First-principles data

formula & case & method & remark & E$_B$(Si 2p3/2) (adsorbate-free surface E$_{vac}$ = 0, calibrated to one experimental line) [eV] & XPS chemical shift of Si 2p3/2 from the substrate component [eV] \\
\hline
Si$_{0.5}$Ge$_{0.5}$(100) with Si–OH and Ge–H on every dimer, alternating sides along the dimer row & surface Si atom (bonded to O and 2 Ge, and to C of the adsorbate; 1.3 Å below the adsorbate-free surface's top heavy atom) beside reacted C2H4 (inserted into a surface Ge-Si bond), θ = 0.82 nm⁻² & PBEsol ΔSCF on r²SCAN+rVV10 geometries & one random arrangement of the alloy; other products may be lower & 104.61 & 0.85 \\
bare β-Si$_3$N$_4$ (0001) surface & surface Si atom (bonded to 3 N, and to F of the adsorbate; 0.4 Å below the adsorbate-free surface's top heavy atom; one of 2 alike) beside intact adsorbed SiF4, θ = 0.67 nm⁻² & PBEsol ΔSCF on r²SCAN+rVV10 geometries & its lab check passed, but had no case like this; the surface is metastable, as it has a lower form; partly dissociated, with a bond stretched by over 18%; at best metastable, as a reacted form is lower & 107.58 & 0.86 \\
bare Si(111), with adatoms and rest atoms (2×2) & surface Si atom (bonded to 3 Si, and to Mo of the adsorbate; 1.2 Å below the adsorbate-free surface's top heavy atom) beside reacted MoO2Cl2 (split into ClMoO2 (on Si) and Cl (on Si)), coverage 0.65 per nm² & PBEsol ΔSCF on r²SCAN+rVV10 geometries & its lab check passed, but had no case like this; the real surface's full reconstruction is left out; other products may be lower; less sure, as electrons probably drifted into a level that the hole pulls down & 104.10 & -0.13 \\